- HF-covered buckled-dimer Si0.5Ge0.5(100)-p(2×2) (0.8 HF per nm², starting from the bare surface), 1.23 nm² surface cell: r2SCAN+rVV10 (remark: from a provisional projection; one random arrangement of the alloy) initial mean ICOHP of intact Si–Ge backbonds, surface Si later bonded to 1 added F -5.56 eV, post-modification mean ICOHP of surviving back bonds to Ge at surface Si bonded to 1 added F -5.36 eV